DFT results

Compound	Space group	Case	Method	Remark	Result
Ge-doped rutile TiO2 (1 Ge replacing Ti in 8 formula units)	-	(110) film at 0% biaxial strain, space group C2/m	r²SCAN+rVV10	not checked against measurements; for one orientation of the dopants	proportion of the valence band edge derived from oxygen states 0.98; CBM Ti fraction 0.91; CBM O fraction 0.06
polar orthorhombic (Pca21) ZrO2 with S on 3.12% of the anion sites	-	stress-free, Zr32O62S2 cell, single domain, axis 1 the long one and 3 along the polarization as counted from fluorite	DFT (LDA)	not checked against measurements	piezoelectric coefficient e33 -1.84 C/m²; piezoelectric coefficient e31 -1.05 C/m²; piezoelectric coefficient e32 -1.69 C/m²; piezoelectric coefficient e15 -0.18 C/m²; piezoelectric coefficient e24 0.72 C/m²
SiC	P63mc, hexagonal	PKA on the C sublattice, 4H polytype, on one of the polytype's inequivalent sites, bonded to 4 Si, 192-atom cell at 0 K, kicked along [0.59 -1 0.41 -0.04], 34° from pointing at a bonded neighbour, on a line that passes 0.4 Å from the C atom 3.0 Å ahead	r²SCAN molecular dynamics	not checked against measurements; from the kinematics of one head-on collision with a free atom	lowest Xe ion impact energy that can deliver the threshold recoil for any residual damage 92.5 eV; minimum electron kinetic energy to reach the recoil threshold for any residual lattice damage 137 keV
β-Si3N4(0001) with 6.0 F and 6.0 NH per nm²	-	C atom (in C4H10AlO; bonded to 3 H and C; one of 2 alike) of reacted AlMe2(OiPr) (split into C4H10AlFO (with F from the slab, on F) and CH3 (on Si)), coverage 0.67 per nm²	PBEsol ΔSCF on r²SCAN+rVV10 geometries	its lab check passed, but had no case like this; other products may be lower	BE(C 1s) relative to E_vac of the surface prior to adsorption (single-line experimental calibration) 289.46 eV
amorphous In2O3	-	O atom (of those within 4 Å) whose 1s level changes most at an O vacancy holding one H (charge +1)	HSE06 on r²SCAN geometries	such values missed their lab check; a learned potential made the glass; some sites include a lasting rearrangement of the glass	average absolute ¹⁷O quadrupole coupling constant C_Q for 12 sites 4.20 MHz; smallest absolute ¹⁷O quadrupole coupling constant C_Q among 12 sites 1.68 MHz; ¹⁷O C_Q magnitude (max of 12 sites) 6.27 MHz; 1σ scatter of absolute ¹⁷O C_Q values over 12 sites 1.57 MHz; size of the quadrupole coupling C_Q of ¹⁷O (mean over the 7 sites where it's bonded to 3 In) 5.38 MHz; size of the quadrupole coupling C_Q of ¹⁷O (mean over the 5 sites where it's bonded to 4 In) 2.56 MHz
organosilicate glass (SiCOH) with two methyl groups to three Si (modelled as Si27C18O45H54)	-	reaction Si-O + H2S → Si-SH + H-O of one molecule with one Si-O bond, at one 1.63 Å bond picked as typical, with the attacked Si bonded to 3 O and 1 C, and the leaving O to 2 Si at an angle of 148° to the bond	rev-vdW-DF2 on r²SCAN+rVV10 geometries	not checked against measurements; the glass is a bond-switching model	insertion energy of the intact molecule from the gas phase to a site beside the bond in the empty glass 0.06 eV
surface reaction CH3CC_ads → CH2CC_ads + H_ads on single-crystal Ni(111)	-	-	harmonic transition-state theory on r²SCAN+rVV10//rev-vdW-DF2	the same calculation in rev-vdW-DF2 missed its lab check on barriers	base-10 logarithm of the forward reaction rate constant in s⁻¹ at 200 °C 5.7; base-10 logarithm of the forward reaction rate constant in s⁻¹ at 300 °C 6.9; base-10 logarithm of the forward reaction rate constant in s⁻¹ at 400 °C 7.8; log10 of the reverse rate constant in s⁻¹ at 300 °C, per site at unit coverages 7.4
reaction MoO(acac)2(OH)* + H* → MoO(acac)2* + H2O* on Mo(110)	-	acac: acetylacetonate	RPBE//rev-vdW-DF2	this method puts whole depositions too far uphill	reaction energy E_rxn, non-interacting separate adsorbates 0.48 eV
monoclinic ZrO2	P21/c	N on O's site next to interstitial H, charge -1, spin 1/2, on the O site with 3 Zr at a mean 2.09 Å, about C1 symmetry	r²SCAN on HSE06 geometries	this charge is never the stable one	spin population summed over all H atoms 0.01 electrons; spin population summed over all N atoms 0.00 electrons; spin population summed over all O atoms 0.29 electrons; spin population summed over all Zr atoms 0.70 electrons
SiN(ads) → N(ads) + Si(ads) on δ-Ni2Si(100) (Ni-terminated, cell axes b < a < c)	-	-	rev-vdW-DF2	this method missed its lab check	forward activation barrier from the adsorbed reactant 0.95 eV
Σ3 [1-10]((441)/(225)) asymmetric tilt GB of fcc Ir	-	-	RPBE	the same calculation in r2SCAN missed its lab check	σGB (grain boundary energy) 0.839 J/m2
O3 adsorbed on amorphous SiO2 with 4.1 F per nm²	-	coverage 0.69 per nm², intact	r²SCAN+rVV10	one small patch, and a learned potential made the glass; the surface is metastable, as it has a lower form	shortest intermolecular-type (nonbonded) O···O distance, adsorbed species to surface 2.84 angstrom; maximum change in O–O bond length upon adsorption 0.002 angstrom
RuSi	Pm-3m, cubic	-	RPBE on rescaled r²SCAN geometries	not checked against measurements	area-normalised bulk conductance in the ballistic limit ([1-21] direction, 300 K) 0.444 ×10¹⁵ S/m²
acetylacetonate adsorbed on Ru(0001)	-	1.59 nm² cell, acac: acetylacetonate	rev-vdW-DF2	-	work function Φ at 2.5 nm⁻² 3.63 eV; Δq_Bader per adsorbate (mean, negative for electron gain) at 2.5 nm⁻² -0.83 e; work function Φ at 3.1 nm⁻² 3.23 eV; Δq_Bader per adsorbate (mean, negative for electron gain) at 3.1 nm⁻² -0.82 e; work function Φ at 3.8 nm⁻² 2.99 eV; Δq_Bader per adsorbate (mean, negative for electron gain) at 3.8 nm⁻² -0.75 e
initially bare Cu(100), after adsorbing 3.9 Cl per nm²	-	reaction HCl(g) → Cl(surface) + 1/2 H2(g), 1.01 nm² cell	RPBE//r²SCAN+rVV10	r2SCAN+rVV10 missed its lab check	average reaction energy from zero to this coverage -0.76 eV
Ta2Si	I4/mcm, tetragonal	off-center substitutional C at the Ta site	DFT-PBEsol	not checked against measurements	formation energy relative to the most stable C site in the extreme Ta-rich limit, where a native defect has zero formation energy 5.73 eV; formation energy relative to the most stable C site in the extreme Si-rich limit, where a native defect has zero formation energy 1.01 eV; ΔEf relative to the most stable C site (midpoint chemical potentials) 2.82 eV